Relaxed structures from a DFT study of these cases:
- solid AlCe(OtBu)7; molecular crystal
- gaseous AlCe(OtBu)7

They can include metastable forms, forms that only their symmetry keeps from distorting, and reference structures, such as a clean host or a free molecule. Many lattices were held, and may come from another functional.

The crystal (AlCeC28H63O7), relaxed in rev-vdW-DF2 with the lattice free:
{"group": "R3", "cell": {"a": 15.387, "c": 13.103}, "sites": [["Al", "3a", 0, 0, 0.0168], ["C", "3a", 0, 0, 0.2529], ["C", "9b", 0.0093, 0.2166, 0.0029], ["C", "9b", 0.0628, 0.5323, 0.5277], ["C", "9b", 0.0719, 0.8131, 0.0403], ["C", "9b", 0.1013, 0.2139, 0.9623], ["C", "9b", 0.1088, 0.05, 0.2908], ["C", "9b", 0.132, 0.6852, 0.2625], ["C", "9b", 0.1462, 0.4347, 0.2412], ["C", "9b", 0.1718, 0.824, 0.389], ["C", "9b", 0.2157, 0.7764, 0.318], ["Ce", "3a", 0, 0, 0.7861], ["H", "9b", 0.0007, 0.7497, 0.0128], ["H", "9b", 0.0139, 0.8451, 0.5437], ["H", "9b", 0.0185, 0.2491, 0.6148], ["H", "9b", 0.0276, 0.2945, 0.0174], ["H", "9b", 0.0397, 0.7906, 0.6512], ["H", "9b", 0.0556, 0.5399, 0.0125], ["H", "9b", 0.0578, 0.8384, 0.114], ["H", "9b", 0.0652, 0.6008, 0.4991], ["H", "9b", 0.0761, 0.2363, 0.8034], ["H", "9b", 0.0847, 0.7063, 0.2177], ["H", "9b", 0.1106, 0.3432, 0.4287], ["H", "9b", 0.1121, 0.0532, 0.3748], ["H", "9b", 0.115, 0.3657, 0.1947], ["H", "9b", 0.1233, 0.7694, 0.4469], ["H", "9b", 0.1257, 0.7866, 0.0527], ["H", "9b", 0.1448, 0.0075, 0.2644], ["H", "9b", 0.151, 0.4316, 0.6141], ["H", "9b", 0.1521, 0.1271, 0.261], ["H", "9b", 0.1567, 0.3497, 0.8707], ["H", "9b", 0.1587, 0.4754, 0.742], ["H", "9b", 0.1667, 0.0147, 0.523], ["O", "3a", 0, 0, 0.1451], ["O", "9b", 0.0355, 0.9241, 0.9441], ["O", "9b", 0.1397, 0.0629, 0.7122]]}

A free molecule (1 Al, 28 C, 1 Ce, 63 H and 7 O atoms), relaxed in rev-vdW-DF2:
100
pbc="F F F"
H 3.319 4.097 -1.778
H 4.477 2.738 -1.779
H 4.516 3.947 -3.095
H 4.245 0.877 -3.489
H 2.885 0.892 -4.646
H 4.236 2.046 -4.84
H 1.233 2.819 -4.636
H 1.392 4.125 -3.429
H 2.549 4.018 -4.787
H -3.209 -3.675 0.887
H -2.995 -5.142 -0.114
H -2.957 -3.523 -0.873
H -1.309 -4.369 2.389
H -1.012 -5.848 1.429
H 0.312 -4.68 1.709
H -0.643 -3.976 -1.861
H 0.686 -4.506 -0.793
H -0.667 -5.616 -1.15
H -3.725 -0.06 3.272
H -5.07 1.067 2.93
H -3.375 1.626 2.807
H -4.602 -1.695 1.568
H -5.964 -0.616 1.147
H -4.847 -1.188 -0.126
H -3.732 2.368 0.387
H -4.391 1.213 -0.803
H -5.443 1.858 0.489
H -0.402 -2.762 4.098
H 0.769 -2.388 5.397
H 1.323 -2.54 3.703
H -1.824 -0.787 4.751
H -0.692 -0.329 6.056
H -1.125 0.855 4.788
H 2.34 -0.195 3.764
H 1.334 1.192 4.266
H 1.836 -0.027 5.472
H 0.95 4.133 -0.918
H 0.446 5.111 0.492
H -0.777 4.227 -0.47
H 2.569 2.836 0.533
H 2.083 3.72 2.004
H 1.968 1.933 1.951
H -1.62 3.039 1.579
H -0.5 2.095 2.604
H -0.429 3.882 2.612
H 4.203 0.316 -1.032
H 5.017 -1.124 -0.354
H 4.259 0.075 0.737
H 2.734 -1.165 -2.468
H 3.449 -2.656 -1.8
H 1.681 -2.386 -1.703
H 2.852 -1.705 1.819
H 1.788 -2.746 0.828
H 3.562 -2.966 0.768
H 0.396 0.466 -4.296
H -1.119 -0.138 -5.029
H -0.045 -1.258 -4.136
H -0.899 2.231 -3.023
H -2.462 1.655 -3.659
H -2.19 1.745 -1.891
H -1.926 -1.948 -2.617
H -2.837 -0.722 -1.689
H -3.065 -0.855 -3.457
O 2.047 1.813 -2.304
O -0.803 -2.645 0.42
O -2.669 -0.013 0.834
O -0.086 -0.493 2.751
O 0.11 1.785 0.034
O 1.768 -0.251 -0.095
O -0.254 -0.095 -1.768
C 3.854 3.381 -2.42
C 3.602 1.527 -4.103
C 1.955 3.429 -4.07
C -2.674 -4.097 0.023
C -0.768 -4.778 1.522
C -0.4 -4.564 -0.963
C -4.05 0.774 2.633
C -4.914 -0.86 0.922
C -4.421 1.52 0.253
C 0.503 -2.188 4.347
C -0.918 -0.208 4.985
C 1.519 0.119 4.427
C 0.249 4.184 -0.071
C 1.844 2.855 1.363
C -0.595 2.997 1.978
C 4.162 -0.439 -0.232
C 2.665 -1.897 -1.647
C 2.756 -2.22 0.85
C -0.445 -0.232 -4.162
C -1.719 1.513 -2.858
C -2.326 -0.922 -2.643
C 2.855 2.529 -3.214
C -1.16 -4.015 0.251
C -4.007 0.354 1.159
C 0.253 -0.692 4.121
C 0.412 2.953 0.827
C 2.836 -1.203 -0.29
C -1.186 0.076 -2.857
Al 1.086 0.962 -1.223
Ce -0.642 -0.569 0.723
